With binary-encounter-Bethe (BEB) theory on Hartree-Fock orbitals with an ωB97M-V threshold, we obtain for gaseous Mo(CO)2(PMe3) (name: dicarbonyl(trimethylphosphine)molybdenum) (remark: not checked against measurements; Hartree-Fock's electronic state may differ from DFT's) a peak value of the total electron ionisation cross-section Q_ion of 24.9 Å² and an electron energy E_max at peak ionization cross section of 73 eV. With ωB97M-V//ωB97X-D3(BJ), we obtain for gaseous AlH2F (name: fluorodihydridoaluminium) (remark: not checked against measurements) an adiabatic electron affinity (AEA) of 0.22 eV and an E(neutral) − E(anion) at the anion's equilibrium geometry of 1.00 eV. Calculations on the Si–N bond-breaking reaction between H3PO4 and Si(OH)3-NHSiH3 (silicon nitride in the cluster approximation) under aqueous conditions (3 extra explicit H2O, [etchant] = 1 M, associative pathway) with ωB97M-V/SMD//B3LYP-D4 (remark: this method missed its lab check) yield a reactant complex (RC) electronic energy relative to infinitely separated reactants of -51.4 kJ/mol, an Eel(TS1, Si-O formation) − Eel(separated reactants) of -36.5 kJ/mol, a ΔE_elec of the intermediate (adduct) vs. separated reactants of -80.9 kJ/mol, a relative electronic energy of TS2 (Si-N scission, separated reactants as zero) of -54.2 kJ/mol and an electronic energy of the post-reactive complex measured from the reactants at infinite separation of -109.3 kJ/mol. Calculations on wurtzite GaN with Lu on 8.33% of the cation sites ((0001) film at -3% biaxial strain, one quasi-random Ga44Lu4N48 cell) with r²SCAN+rVV10 (remark: this method missed its lab check) yield a high-frequency relative permittivity ε∞ perpendicular to c of 5.37 and an εzz^∞ (z ∥ c) of 5.73. With r2SCAN, we obtain for W on Ga's site in CuAu-ordered GaAlAs2 in P-4m2 (an ordered alloy) (remark: the spin is unsure) a number of unpaired electrons per defect of charge +1 of 2 and a m_loc(W), q = +1, PAW-sphere projection of 1.62 μ_B. Calculations on electron-impact ion-pair formation from gas-phase CF2I2 giving CFI2⁺ and F⁻ with r²SCAN-D4//ωB97X-D3(BJ) (remark: not checked against measurements) yield a 0 K thermochemical threshold energy of 8.99 eV. With rev-vdW-DF2, we obtain for Cu_4 on the (101) face of α-cristobalite SiO2, single silanol number 4.9 OH/nm² (adsorption only, no surface reaction) (remark: the same calculation in r2SCAN+rVV10 missed its lab check; the flat form isn't level) an energy of the heaped or upright form less the flat-lying form of 0.09 eV. With harmonic transition-state theory on RPBE//rev-vdW-DF2, we obtain for the reaction Ir(CH2CHCH2)(CO)3* + H* → Ir(CO)3* + CH3CHCH2* on Ir(211) (remark: a lower minimum lies just before the saddle; only an estimate, as no saddle converged) a common logarithm of the rate constant of the forward reaction in s⁻¹ per site, at 200 °C and unit coverages of 10.5, a common logarithm of the rate constant of the forward reaction in s⁻¹ per site, at 300 °C and unit coverages of 11.2 and a common logarithm of the rate constant of the forward reaction in s⁻¹ per site, at 400 °C and unit coverages of 11.7.